Simulation summary

At the DFT (r2SCAN) level, substitutional W on the Si site at the Si-core 90° Shockley partial in the basal plane of silicon carbide (space group P63mc, hexagonal) (4H polytype, Burgers vector 1/3⟨1-100⟩, line along ⟨11-20⟩, glide plane (0001), core structure: glide set, with the single-period reconstruction, one defect per 12.3 Å of line) (remark: this method missed its lab check in Si) shows a segregation energy from the bulk (charge state +1) to the dislocation core (charge state 0), Fermi level at mid-gap, sign chosen so that positive means attraction of 1.20 eV, an Eb to the dislocation (q = +1, Eb > 0 attractive) of 1.07 eV and an Eb to the dislocation (q = 0, Eb > 0 attractive) of 1.23 eV.
At the HSE06 on r²SCAN geometries level, Ge on Si's site at the Frank partial of vacancy type in Si (space group Fd-3m) (Burgers vector 1/3⟨111⟩, line along ⟨110⟩, fault plane (111), core structure: 5/7 ring, with every atom fourfold, one defect per 15.4 Å of line) (remark: the same calculation in r2SCAN missed its lab check) shows an Eb to the dislocation (q = 0, Eb > 0 attractive) of 0.15 eV.